Calculations on Li2PdRhF8 [#65] with DFT-r2SCAN yield an electric field gradient (EFG) Vzz at lithium nuclei of 0.055 ×10²¹ V/m², a lithium electric field gradient (EFG) asymmetry parameter of 0.63, a modulus of the lithium nuclear quadrupole coupling e²Qq/h of 0.053 MHz, a highest nuclear quadrupole resonance frequency of lithium of 0.028 MHz, an electric field gradient (EFG) Vzz at rhodium nuclei of -12.0 ×10²¹ V/m² and a rhodium electric field gradient (EFG) asymmetry parameter of 0.32. With DFT-r2SCAN, we obtain for YAg(CO3)2 [#15] an electric field gradient (EFG) Vzz at silver nuclei of -15.0 ×10²¹ V/m², a silver electric field gradient (EFG) asymmetry parameter of 0.47, an electric field gradient (EFG) Vzz at yttrium nuclei of 3.84 ×10²¹ V/m², an yttrium electric field gradient (EFG) asymmetry parameter of 0.32, an electric field gradient (EFG) Vzz at carbon nuclei of 2.87 ×10²¹ V/m² and a carbon electric field gradient (EFG) asymmetry parameter of 0.15. Calculations on La21Fe8Sn7C12 [#225] with DFT-r2SCAN yield an electric field gradient (EFG) Vzz at iron nuclei of 4.26 ×10²¹ V/m², an iron electric field gradient (EFG) asymmetry parameter of 0.03, an electric field gradient (EFG) Vzz at carbon nuclei of 1.07 ×10²¹ V/m² and a carbon electric field gradient (EFG) asymmetry parameter of 0.67. With r2SCAN+rVV10, we obtain for C6ON2S4F [#36] an electric field gradient (EFG) Vzz at oxygen nuclei of -15.8 ×10²¹ V/m², an oxygen electric field gradient (EFG) asymmetry parameter of 0.16, a modulus of the oxygen nuclear quadrupole coupling e²Qq/h of 9.75 MHz, a highest nuclear quadrupole resonance frequency of oxygen of 2.91 MHz, an electric field gradient (EFG) Vzz at fluorine nuclei of 27.8 ×10²¹ V/m² and a fluorine electric field gradient (EFG) asymmetry parameter of 0.13. With r2SCAN+rVV10, we obtain for Na3Sr2YbSb2As [Amm2] an electric field gradient (EFG) Vzz at strontium nuclei of 4.46 ×10²¹ V/m², a strontium electric field gradient (EFG) asymmetry parameter of 0.21, a modulus of the strontium nuclear quadrupole coupling e²Qq/h of 32.9 MHz, a highest nuclear quadrupole resonance frequency of strontium of 5.46 MHz, an electric field gradient (EFG) Vzz at antimony nuclei of -1.17 ×10²¹ V/m² and an antimony electric field gradient (EFG) asymmetry parameter of 0.89. With DFT-r2SCAN, we obtain for RbK3(O2)3 [#167] an electric field gradient (EFG) Vzz at rubidium nuclei of 4.43 ×10²¹ V/m², a rubidium electric field gradient (EFG) asymmetry parameter of 0.00, a modulus of the rubidium nuclear quadrupole coupling e²Qq/h of 14.3 MHz, a highest nuclear quadrupole resonance frequency of rubidium of 7.15 MHz, an electric field gradient (EFG) Vzz at potassium nuclei of -2.40 ×10²¹ V/m² and a potassium electric field gradient (EFG) asymmetry parameter of 0.52. With DFT-r2SCAN, we obtain for Pu2TcAu [P4/mmm] an electric field gradient (EFG) Vzz at technetium nuclei of 9.04 ×10²¹ V/m², a technetium electric field gradient (EFG) asymmetry parameter of 0.00, a modulus of the technetium nuclear quadrupole coupling e²Qq/h of 28.2 MHz and a highest nuclear quadrupole resonance frequency of technetium of 4.70 MHz. Calculations on CuHg2GaSe4 [#121] with r2SCAN+rVV10 yield an electric field gradient (EFG) Vzz at copper nuclei of 1.80 ×10²¹ V/m², a copper electric field gradient (EFG) asymmetry parameter of 0.00, a modulus of the copper nuclear quadrupole coupling e²Qq/h of 9.58 MHz, a highest nuclear quadrupole resonance frequency of copper of 4.79 MHz, an electric field gradient (EFG) Vzz at gallium nuclei of 1.47 ×10²¹ V/m² and a gallium electric field gradient (EFG) asymmetry parameter of 0.00.